Task: estimate the DFT (r2SCAN) result for Ga2Al2AsSb3 (Cm).
Answer: calculated min. direct gap 0.729 eV

Task: estimate the PET-OMat-S (machine-learned potential) result for V2Ir3Zn (No. 123).
Answer: mean atomic volume 14.0 Å³ per atom

Task: estimate the hybrid DFT (HSE06) result for Sr2HfTe4 (No. 55).
Answer: formation energy -1.46 eV/atom

Q: What does DFT (r2SCAN) give for a Ga substitutional on In (Ga_{In}) in Au6In (No. 123) (1/4 substitution)?
A: The substitution energy E_sub is 0.30 eV.

Task: estimate the hybrid DFT (HSE06) result for the (11-20) surface of Ti2PBi (No. 194) (7.3 Å thick film).
Answer: electronic density of states near the Fermi level (within about 0.2 eV) 0.411 states/eV per atom

Task: estimate the AM05 result for a neutral missing Y atom (V_{Y}) (next to 4 Cu and 4 Pd) in Y3PdCu2 (No. 123) (24-atom supercell, elemental reference states) (remark: doubtful: it includes the strain energy of another functional's geometry).
Answer: defect formation energy 2.35 eV

Task: estimate the DFT (r2SCAN) result for a Ti substitutional on La (Ti_{La}) in SrLaNiO4 (No. 63) (1/4 substitution).
Answer: electronic density of states near the Fermi level (within about 0.4 eV) 0.057 states/eV per atom, spin polarization near E_F 80.96 %, net spin magnetic moment per cell 5 Bohr magnetons and highest spin magnetic moment among all atomic sites 1.452 Bohr magnetons

Q: What does DFT (r2SCAN) give for the (100) surface of Fe2Pd8Al (No. 12) (19.8 Å thick film)?
A: The surface energy is 1.87 J m⁻².